With r2SCAN meta-GGA, we obtain for N_{i} in MgSe4Zn3 (space group P-43m, No. 215) (alloy with an ordered atomic arrangement) a distance between N and its nearest neighbor Se in the +1 charge state of 1.75 Å, a distance between N and its nearest neighbor Se in the 0 charge state of 1.84 Å and a distance between N and its nearest neighbor Zn in the -1 charge state of 1.93 Å.